Calculated properties

According to r2SCAN, YTiSbO$_{6}$ (P-31c) has an effective mass of holes in the a–b plane of 6.7 m_0 and a hole effective mass along c of 2.9 m_0. At the r2SCAN+rVV10 level, Tl2RuCl4F2 (C2/m) shows a hole eff. mass (8° from a) of 1.7 m_0, an effective mass of holes in the b direction of 5.2 m_0 and a hole effective mass m$_{h}$* at 8° from the (001) normal of 7.6 m_0. At the r2SCAN+rVV10 level, CdCl2-type CdBr2 (R-3m) shows an effective mass of holes in the a–b plane of 1.9 m_0 and a hole effective mass along c of 0.86 m_0. At the r2SCAN+rVV10 level, PrAsTe (Pnma) shows a hole effective mass along the a axis of 0.24 m_0, an effective mass of holes in the b direction of 0.33 m_0 and a hole effective mass along c of 1.1 m_0. According to r2SCAN+rVV10, C$_{11}$H$_{12}$O$_{3}$ (P2$_{1}$) has a m$_{h}$* normal to the bc plane of 7.9 m_0. At the r2SCAN+rVV10 level, Ba2BN2Br (R-3m) shows an effective mass of holes in the a–b plane of 3.6 m_0 and a hole effective mass along c of 14 m_0. According to r2SCAN, Fr$_{3}$Al$_{2}$H$_{9}$ (P6$_{3}$/mmc) has an effective mass of holes in the a–b plane of 7.2 m_0 and a hole effective mass along c of 8.6 m_0. At the r2SCAN+rVV10 level, PrHBr$_{2}$ (R3m) shows an effective mass of holes in the a–b plane of 1.3 m_0 and a hole effective mass along c of 1.2 m_0. At the r2SCAN+rVV10 level, KPuCl5 (No. 15) shows a hole effective mass m$_{h}$* at 3° from the (001) normal of 3.5 m_0, an effective mass of holes in the b direction of 4.4 m_0 and a hole eff. mass (3° from a) of 7.5 m_0. At the r2SCAN+rVV10 level, Te$_{3}$SeO$_{8}$ (P-1) shows a hole effective mass at 37° from the a* axis of 1.9 m_0, an effective mass of holes at 23° to the ac-plane normal of 2.6 m_0 and a hole effective mass at 43° from the c axis of 5.0 m_0. At the r2SCAN+U level, KMoP$_{2}$O$_{7}$ (P2$_{1}$/c) shows a m$_{h}$* at 12° from [101] of 40 m_0 and an effective mass of holes in the b direction of 49 m_0. At the r2SCAN level, Cs3GdSb2O6 (P-3m1) shows an effective mass of holes in the a–b plane of 0.97 m_0 and a hole effective mass along c of 1.7 m_0.